First-principles data

| Compound | Space group | Case | Method | Remark | Result | expt. |
|---|---|---|---|---|---|---|
| YSc4N5 | R-3m | - | PBEsol | - | lattice constant a 3.214 Å; unit cell dimension c 39.38 Å | - |
| ordered Sn0.125Ge0.625Si0.25 | R3m, rhombohedral | neutral silicon-on-germanium antisite (Si_{Ge}) (site 4 of 5), periodic cell with 32 atoms | PBE | - | average outward displacement of the defect's nearest neighbors -0.040 Å; displacement d_max of the most displaced host atom 0.045 Å | - |
| ZrN | P6_3/mmc, hexagonal | carbon substitutional on nitrogen (C_{N}), 1-in-18 doping, with +0.8% equibiaxial strain parallel to (0001) | PET-MAD-S 1.6 (machine-learned potential) | - | substitution energy E_sub 2.01 eV | - |
| AcN | P6_3mc, hexagonal | silicon substitutional on nitrogen (Si_{N}), dopant: Si, 8.33% | r2SCAN | doubtful: a missing or small moment may come from starting with too little spin, or none | density of states N(E) averaged over approximately E_F ± 0.4 eV 0.394 states/eV per atom | - |
| 2H-WS2 | P6_3/mmc, hexagonal | neutral sulfur-on-tungsten antisite (S_{W}), 24-atom cell, W-rich growth conditions | PET-OMAD-S+D3(BJ) (machine-learned potential) | - | formation energy 6.84 eV | - |
| TiSn2SiO8 | P3m1, trigonal | - | PBE | doubtful: it includes the strain energy of another functional's geometry | formation energy -2.06 eV/atom | - |
| SiSe2 | Ibam, orthorhombic | - | GW (G0W0 from PBE) | - | calculated E_g 2.78 eV | SiSe2 (phase not stated): band gap = 2.4 eV |
| Ga6P3Sb2As | C2, monoclinic | - | r2SCAN | - | lattice constant a 12.79 Å; lattice parameter b 5.701 Å; unit cell dimension c 8.094 Å; density 4.924 g/cm^3; mean NN distance 2.437 Å; β angle of the conventional unit cell 108.6 degrees | - |
| Ti2MnCo | P4/mmm, tetragonal | - | SevenNet-l3i5 (machine-learned potential) | - | atomic volume 13.2 Å³/atom | - |
| Li2TaNbO6 | R3 | neutral Ta vacancy, 40-atom cell | vdW-DF-C09 | - | net μ_spin per cell 5 μ_B; maximum local spin moment 1.000 μ_B | - |
| CeTiS2 | R-3m, rhombohedral | - | MACE-MPA-0 (machine-learned potential) | - | C44 76.24 GPa; Voigt-Reuss-Hill Poisson ratio ν_VRH 0.279; polycrystalline longitudinal sound velocity 4.943 km s⁻¹; aggregate shear-wave velocity V_S 2.735 km s⁻¹; θ_D from the mean sound velocity 341.9 K | - |
| ordered Sc0.6In0.4N | C2/m, monoclinic | - | r2SCAN | - | average distance d_avg from In to the 6 nearest atoms 2.316 Å | - |
| NiClI | R3m, rhombohedral | 2D form, number of layers: 1 | rev-vdW-DF2 | - | formation energy -0.46 eV/atom | - |
| PtAu | R-3m, rhombohedral | (10-10)-oriented surface, 5.8 Å thick film | PBE | - | mean NN distance 2.740 Å; slab thickness between the outermost nuclei 4.676 Å; min. internuclear distance 2.650 Å | - |
| TaWS4 | - | 2D form | PBEsol | - | E_vac − E_F 5.85 eV | - |
| Ga5AlP3As3 | P1, triclinic | neutral phosphorus monovacancy (V_{P}) (site 2 of 3), 36-atom supercell, referenced to the pure elements | MACE-MPA-0 (machine-learned potential) | - | formation energy 2.85 eV | - |
| Zr2GeSiO8 | Cmm2, orthorhombic | neutral zirconium monovacancy (V_{Zr}) (site 2 of 2), 24-atom supercell, referenced to the pure elements | PBE | - | formation energy 14.91 eV | - |
| PbF2 | P4_12_12, tetragonal | (001)-oriented surface, 8.0 Å thick film | r2SCAN | - | electron affinity (EA) 1.77 eV | - |
| AlB2N2P | Imm2, orthorhombic | (100)-oriented surface, 5.1 Å thick film | PBEsol | - | electron affinity (EA) 4.59 eV | - |
| Ga3NPAs | P3m1, trigonal | silicon substitutional on phosphorus (Si_{P}), sublattice concentration 1/4 | AM05 | - | density of states N(E) averaged over approximately E_F ± 0.4 eV 0.146 states/eV per atom | - |
| TaV4Cr | F-43m | neutral H interstitial, 24-atom cell | LDA | - | density of states N(E) averaged over approximately E_F ± 0.4 eV 0.738 states/eV per atom | - |
| Sr2TiRuO6 | I4/m | - | PBE | - | density 5.673 g/cm^3; mean NN distance 2.111 Å; lattice constant a 5.573 Å; unit cell dimension c 7.919 Å; average distance d_avg from Ru to the 6 nearest atoms 1.989 Å; average distance d_avg from Ti to the 6 nearest atoms 1.968 Å | - |
| HfCoSi | F-43m, cubic | zirconium substitutional on hafnium (Zr_{Hf}), sublattice concentration 1/8 | PBEsol | - | net μ_spin per cell 6.564 μ_B; maximum local spin moment 0.423 μ_B | - |
| Si2N2O | Cmc21 | (010) surface, 11.1 Å film | PBE | - | mean NN distance 1.661 Å; slab thickness between the outermost nuclei 9.770 Å; min. internuclear distance 1.612 Å | - |
| ordered AlP0.6As0.4 | R3m, rhombohedral | antimony substitutional on arsenic (Sb_{As}) (site 1 of 2), sublattice concentration 1/6 | r2SCAN | - | substitution energy E_sub 1.20 eV | - |
| Ta2MoCN2 | Amm2, orthorhombic | (010)-oriented surface, 4.5 Å thick film | r2SCAN | - | mean NN distance 1.977 Å; slab thickness between the outermost nuclei 3.552 Å; min. internuclear distance 1.973 Å | - |
| α-HfNBr | - | 2D form, 2 monolayers | PBE | - | calculated E_g 2.12 eV | - |
| K2H4O2BrCl5 | P1, triclinic | - | PBEsol | doubtful | reciprocal of the direction-averaged inverse hole effective mass 3.889 m0 | - |
| InBP2 | P3m1 | (11-20) surface, 7.3 Å film | WC | - | electron affinity (EA) 4.32 eV | - |
| In2NAs | R3m, rhombohedral | (11-20)-oriented surface, 3.9 Å thick film | PET-MAD-S 1.6 (machine-learned potential) | - | surface energy per unit area 0.37 J/m2 | - |
| ScIn2GaO6 | R3, rhombohedral | strontium substitutional on scandium (Sr_{Sc}), sublattice concentration 1/4 | LDA | - | net μ_spin per cell 0.999 μ_B; maximum local spin moment 0.096 μ_B | - |
| Pt | - | (001)-oriented surface, 13.7 Å thick film | RPBE | - | E_vac − E_F 5.50 eV | Pt (Fm-3m): work function = 5.7 eV (approximate mid-value of reported values) |